Calculated properties

2H-MoTe2 (P63/mmc) with S on 6.25% of the Te sites (1.6×10²¹ cm⁻³), bulk layered crystal, periodic array of neutral dopants, at the undoped r2SCAN+rVV10 lattice, no spin-orbit coupling
functional: TASK on r2SCAN+rVV10 geometries
remark: not checked against measurements
computed energy gap of the pure host crystal: 1.085 eV